Computed values

* an As dangling bond (backed by one Al, one Ga and one In) with added F near the interface of Al2O3 on As-terminated In0.5Ga0.5As(001), 0.8 Å into the In0.5Ga0.5As from interface 2, the lower As-terminated (001) face of In0.5Ga0.5As against Al2O3: r2SCAN meta-GGA (remark: one site in one model; one charge is only metastable; a lower structure may be missing; the passivant doesn't stay bonded at the defect; the defect moves or rebonds away from this site; a nearby site is lower; a lower state of another sort isn't counted; the same calculation in HSE06 missed its lab check) 0/-1 trap level above the In0.5Ga0.5As valence band edge -0.98 eV